Computed values

With DFT-r2SCAN, we obtain for LiMo3AsS5 (space group #8) a density ρ of 4.80 g/cm3, a decomposition energy (negative if stable) of 13 meV per atom and a cohesive energy of 4.54 eV/atom.
Calculations on U7Si2P (space group #107) with DFT-r2SCAN yield a density ρ of 14.26 g/cm3, a decomposition energy (negative if stable) of 118 meV per atom, a cohesive energy of 5.45 eV/atom and a N(EF) of 1.25 per eV per atom.
With DFT-r2SCAN, we obtain for GdYF6 (space group P-3) a density ρ of 5.45 g/cm3, a decomposition energy (negative if stable) of 20 meV per atom and a cohesive energy of 6.11 eV/atom.
Calculations on CsLi3Zn2Se4 (space group #164) with DFT-r2SCAN yield a density ρ of 4.42 g/cm3, a decomposition energy (negative if stable) of 61 meV per atom and a cohesive energy of 3.02 eV/atom.
Calculations on LiOsO3 (lithium osmate) (space group #150) with DFT-r2SCAN yield a density ρ of 7.37 g/cm3 and a cohesive energy of 5.11 eV/atom.
With r2SCAN+rVV10, we obtain for O3-cobalt dioxide a density ρ of 5.15 g/cm3, a decomposition energy (negative if stable) of 120 meV per atom and a cohesive energy of 4.61 eV/atom.
With r2SCAN+rVV10, we obtain for KRe2ON3 (space group Pm) (no spin) a density ρ of 8.34 g/cm3 and a cohesive energy of 5.55 eV/atom.
With r2SCAN+U, we obtain for Li2FeGeO4 (space group #8) a density ρ of 4.69 g/cm3 and a decomposition energy (negative if stable) of 78 meV per atom.
Calculations on TlCdVO4 (space group #173) with DFT-r2SCAN yield a density ρ of 5.48 g/cm3 and a cohesive energy of 4.60 eV/atom.
With DFT-r2SCAN, we obtain for CuAuF5 (space group #2) a density ρ of 6.17 g/cm3, a decomposition energy (negative if stable) of -2 meV per atom and a cohesive energy of 3.14 eV/atom.
With DFT-r2SCAN, we obtain for La2LuAlO6 (space group #148) a density ρ of 7.51 g/cm3, a decomposition energy (negative if stable) of 57 meV per atom and a cohesive energy of 6.93 eV/atom.
With r2SCAN+U+rVV10, we obtain for KMnO2 (space group #26) a density ρ of 4.02 g/cm3 and a decomposition energy (negative if stable) of 8 meV per atom.
Calculations on Ti4FeSi3 (space group I4/mcm) (no spin) with DFT-r2SCAN yield a density ρ of 4.85 g/cm3, a cohesive energy of 5.36 eV/atom and a N(EF) of 0.414 per eV per atom.
Calculations on EuPb (space group #123) with DFT-PBE yield a density ρ of 9.39 g/cm3, a cohesive energy of 3.01 eV/atom and a N(EF) of 0.61 per eV per atom.
Calculations on RbCuCl2 (space group #205) with DFT-r2SCAN yield a density ρ of 2.79 g/cm3 and a cohesive energy of 3.20 eV/atom.
Calculations on Cs3LaBi2 (space group #72) with DFT-r2SCAN yield a density ρ of 4.65 g/cm3, a decomposition energy (negative if stable) of 22 meV per atom and a cohesive energy of 2.50 eV/atom.